Simulation summary

Task: estimate the HSE06 ΔSCF on r2SCAN+rVV10 geometries result for a C atom (in C8H19HfN2; bonded to 3 H and C; one of 4 alike) of the adsorbed product of the step O-Hf(NEt2)3* → O-Hf(NEt2)(NEtCHMe)* + HNEt2 (earlier: Hf(NEt2)4 binds at O-H and loses NEt2 as HNEt2) on α-cristobalite SiO2(101) with 4.9 single silanols per nm² (coverage 0.61 per nm²) (remark: not checked against measurements; the product may have lower forms).
Answer: core-level C 1s binding-energy shift (relative to C bonded to 3 H and C in gaseous Hf(NEt2)4) -0.15 eV

Q: What does PBEsol ΔSCF on r2SCAN+rVV10 geometries give for a C atom (bonded to 3 H and C) of intact adsorbed EtCOOH on clean (-111)-oriented monoclinic HfO2 surface (surface coverage 0.76 nm⁻²) (remark: not checked against measurements; at best metastable, as a reacted form is lower; a bond of the surface opens)?
A: The C 1s CLS vs. C bonded to 3 H and C in gas-phase propionic acid is -1.11 eV.